DFT-PBEsol gives CaCd2C3N6 (space group C2/m) a calculated largest energy gap near the Fermi level of 2.614 eV and a calculated HOMO-LUMO gap of 2.614 eV.
DFT-PBE predicts that a Ti-on-Nb substitution in TaNbO5 (space group P1) (1/4 substitution) (remark: doubtful: the moment doesn't fit the electron count, so bands are partly filled on this k-mesh) has a calculated largest energy gap near the Fermi level of 2.204 eV and a calculated HOMO-LUMO gap of 0.000 eV.
r²SCAN+rVV10 predicts that Pb3Sn3S5Se (space group Cm) has a calculated largest energy gap near the Fermi level of 0.654 eV and a calculated HOMO-LUMO gap of 0.654 eV.
HSEsol gives a neutral B vacancy in B2PAs (space group P-4m2) (32-atom cell) (remark: doubtful) a calculated largest energy gap near the Fermi level of 0.795 eV, a M_tot per cell of 0.250 Bohr magnetons and a maximum site-projected spin moment of 0.047 Bohr magnetons.